rearranged form of amorphous SiO2 with F, one impact of a neutral 50 eV Ar atom, incident along the normal, aimed at a point 0.1 Å from the middle of the widest gap between the top atoms, on a line that passes 1.84 Å from F 0.5 Å below the top and 1.56 Å from O 1.2 Å below the top, slab at 0 K by r²SCAN molecular dynamics (remark: not checked against measurements; a longer run might end differently; one trajectory, not a mean; a learned potential made the glass) => relaxed depth of the Ar that stays (below the host's highest atom, negative above it) 5.8 Å, distance from the Ar that stays to the nearest O atom (after relaxing) 2.45 Å, number of the slab's bonds left broken (between the atoms that remain, after relaxing) 0.00